DFT results

r2SCAN+D3(BJ)-ATM gives GaAl2N3 (space group Imm2) an εs of 8.

r2SCAN meta-GGA predicts that BeCu2Cl4 (space group I-42m) has an εs of 6.

DFT (PBEsol) predicts that ZnCd2HgS4 (space group P-42m) (remark: doubtful) has an εs of 12.

DFT (PBEsol) gives BaPbLu4O8 (space group Amm2) (-3% (001) biaxial strain) an εs of 26.